First-principles data

Within r2SCAN meta-GGA, LaCu4P3 (space group P4/nmm) is found to have a formation enthalpy of -0.6 eV/atom.

Within r2SCAN+rVV10, Ca16Bi12Sc15TaS20 (space group R3m) is found to have a formation enthalpy of -1.7 eV/atom.